ZrPtAl (#190), neutral antisite zirconium on the platinum sublattice (Zr_{Pt}) (next to 6 Al and 3 Zr), 36-atom simulation cell / r²SCAN+SOC (remark: doubtful: the average over energy may be far from the value at the Fermi level itself, and can even change the other way) / mean density of states in a window of roughly ±0.4 eV centred on EF: 0.473 states/eV per atom
RbCl2 (#139), substitutional selenium impurity at the chlorine site (Se_{Cl}) (6-fold site), substitution level 1/20 / r²SCAN (remark: doubtful: the cell's symmetry or starting geometry may have kept it from a lower structure) / average distance from the impurity site to its closest neighbour: 2.226 Å
NiTi (P21/m), (001) surface, 4.6 Å film / HSE06 (remark: doubtful: it includes the strain energy of another functional's geometry) / E_surf: 1.92 J/m^2
Sc2HfIr2 (#164) / optB88-vdW / calculated band gap: 0.00 eV
FeCo2B (#62), (010) face, 13.0 Å slab / HSE06 (remark: doubtful: it includes the strain energy of another functional's geometry) / E_surf: 2.29 J/m^2
ordered PbSe0.5Te0.5 (#6), substitutional bromine impurity at the tellurium site (Br_{Te}) (site 2 of 3), substitution level 1/6 / r²SCAN / lattice constant a: 6.402 Å / unit-cell parameter b: 6.362 Å / lattice parameter c: 10.05 Å / mean distance between the dopant and its 6 nearest neighbours: 3.295 Å / relative change in volume per atom: -1.202 %
Cd2HgS3 (#8), neutral vacancy on the cadmium sublattice (V_{Cd}) (site 2 of 4), 36-site supercell, all Δμ = 0 relative to the elemental phases / MACE-MPA-0 (machine-learned potential) / formation energy E_f: 2.69 eV
Ti2NiAs (#2), substitutional phosphorus impurity at the arsenic site (P_{As}), substitution level 1/8 / PBEsol (remark: doubtful: it relaxed to a cell whose proportions differ from the given one's by over 8%) / substitution energy: -0.82 eV
Co5Cu7 (Cmmm) / PBEsol / mean density of states in a window of roughly ±0.4 eV centred on EF: 0.900 states/eV per atom / electron spin polarization in an energy window around EF: -60.86 % / maximum spin magnetic moment on a single atom: 1.632 Bohr magnetons
GaB2P3 (#44), (100) face, 10.1 Å slab / HISS / electron affinity: 4.50 eV
Sc6InN7 (I4/mmm), C substituting for N (site 3 of 4), 14.3% C / PBEsol (remark: doubtful) / total spin moment ms of the cell: 0.185 Bohr magnetons / maximum spin magnetic moment on a single atom: 0.073 Bohr magnetons
ZrSnS4 (#11) / TASK / hole effective mass (harmonic mean over directions): 1.095 m_e